1. CuHfP₂ (101) surface [P4/nmm], 9.9 Å thick layer: DFT-PBEsol E_surf 1.46 J/m2
2. TaAg₂Pt₂ [Cm]: DFT-PBEsol E_form -0.27 eV per atom
3. Sc₆As₂S (110) surface [C2/m], 14.1 Å thick layer: DFT-HSE06 density of electronic states g(E) within roughly 0.2 eV on either side of the Fermi level 0.742 states/eV per atom
4. Au₃Cu₂, film with its surfaces parallel to the (001) planes, ~13 Å slab cut parallel to {111} of the tetragonal parent structure, with Ag occupying the outermost Au sites: vdW-DF3-opt2 (remark: doubtful) density of electronic states g(E) within roughly 0.2 eV on either side of the Fermi level 0.316 states/eV per atom
5. YCd₂SbO₆ [R3], neutral yttrium-site vacancy (VY), 40-atom host supercell, chemical potentials taken from the elemental phases: DFT-PBEsol defect formation energy 13.27 eV
6. Sc₆IrO₁₂ [R-3], neutral scandium-site vacancy (VSc), 38-atom host supercell, chemical potentials taken from the elemental phases: DFT-PBEsol (remark: doubtful: the cell isn't fully relaxed) defect formation energy 11.89 eV
7. KAgSiF₆ [P312]: r2SCAN+D3(BJ) computed largest E_g near the Fermi energy 3.809 eV, computed HOMO-LUMO energy gap ΔE_HL 3.809 eV
8. BiInSe₃ [Pnma]: SevenNet-0 (machine-learned potential) atomic volume 29.8 Å3/atom
9. MgCd₂ZnSe₄ (11-20) surface [P3m1], 6.3 Å thick layer: DFT-r2SCAN E_vac − E_CBM 3.65 eV
10. MgSc₂Hf [R-3m]: TM density of electronic states g(E) within roughly 0.2 eV on either side of the Fermi level 1.298 states/eV per atom, mean carrier speed at the Fermi energy 1.837 10⁵ m/s
11. Pt₂Ag [P2₁/m]: DFT-HSE06 (remark: doubtful: it includes the strain energy of another functional's geometry) E_form -0.02 eV per atom
12. Ti₆Fe₄AlIn [I4/mmm]: BEEF-vdW atomic volume 14.7 Å3/atom
13. Ca₂Pt₂Cd, film with its surfaces parallel to the (010) planes, roughly 9 angstroms thick: mBEEF density of electronic states g(E) within roughly 0.2 eV on either side of the Fermi level 0.383 states/eV per atom
14. Mg₂Cd₄Te₃Se₃ [P1]: r2SCAN+rVV10 (remark: doubtful: it includes the strain energy of another functional's geometry) mixing enthalpy with respect to Cc MgCd₂Te₃ and Cc MgCd₂Se₃ 9.789 meV/atom
15. Ti2Ag [I4/mmm], Pb substituting for Ag, 1 in 9: optPBE-vdW density of electronic states g(E) within roughly 0.4 eV on either side of the Fermi level 0.908 states/eV per atom
16. Sc₆PtSn₂ [P31m], neutral scandium-site vacancy (VSc) (13-fold site), periodic cell with 27 atoms: HSE12s density of electronic states g(E) within roughly 0.4 eV on either side of the Fermi level 0.777 states/eV per atom
17. Cd2HgSe2Te [Cm], (010) surface, 8.8 Å film: DFT-HSE06 E_vac − E_CBM 4.11 eV
18. Sr₃Al₂Ge₄ [C2/m], substitutional mercury impurity at the aluminum site (HgAl), 1 out of 6: WC (remark: doubtful: it includes the strain energy of another functional's geometry) energy of substitution -0.21 eV
19. potassium dioxodithiomolybdate (001) surface [C2/c], 8.2 Å thick layer: r2SCAN+rVV10 ionization potential (IP) 6.05 eV
20. NaCN₄H₃O [Pmma], ultrathin sheet, 2-layer slab: rev-vdW-DF2 ionization potential (IP) 6.84 eV
21. Ca2Ir5B4 [Fmmm], Ni substituting for Ir (site 3 of 3), 1 in 15: DFT-r2SCAN lattice constant a 5.460 Å, length of lattice vector b 9.847 Å, length of lattice vector c 11.21 Å, average nearest-neighbor distance at the 4-coordinate dopant site 2.108 Å, change in average atomic volume -0.936 %
22. InGa2As2Sb [I-4m2], (100) surface, 8.4 Å film: HSE12 (remark: doubtful: it includes the strain energy of another functional's geometry) E_surf 0.56 J/m2
23. Na₃GaI₄ [I4/mmm]: r2SCAN+SOC harmonic mean of the directional hole effective masses 0.357 m₀
24. Ni₄Cu₃ [I4/mmm]: EAM (force field) c44 101.6 GPa, Poisson's ratio ν_H in the Hill approximation 0.323, longitudinal acoustic velocity (polycrystalline average) 5.366 km s⁻¹, speed of sound (shear waves, polycrystal) 2.746 km s⁻¹, Debye temperature from elastic constants 406.8 K
25. YRu₂AsP [Fmm2]: DFT-PBEsol atomic volume 16.2 Å3/atom
26. PtPd₅ (11-20) surface [P-6m2], 8.2 Å thick layer: r2SCAN+SOC density of electronic states g(E) within roughly 0.2 eV on either side of the Fermi level 2.098 states/eV per atom
27. MgCd₆Se₆Te [R3m]: DFT-r2SCAN lattice constant a 4.369 Å, length of lattice vector c 74.81 Å
28. Cs₂TaI₆ (111) surface [Fm-3m], 6.6 Å thick layer: optPBE-vdW work function Φ 3.97 eV
29. AsSeCl [C2/m], ultrathin sheet, layer count 1: EV93 E_vac − E_CBM 4.25 eV
30. GaAl₃N₂As₂ [P3m1], substitutional tellurium impurity at the arsenic site (TeAs) (next to 4 Al), 1 out of 8: DFT-PBEsol energy of substitution 0.89 eV
31. Ca₂PtPd₃Ga₄ [P-4m2], neutral gallium-on-palladium antisite defect (GaPd) (4-fold site), 30-atom host supercell, chemical potentials taken from the elemental phases: DFT-PBEsol defect formation energy 0.98 eV
32. MgSnSi₂O₆ [R3], ultrathin sheet, 2-layer slab: DFT (LDA) (remark: doubtful) E_vac − E_CBM 1.11 eV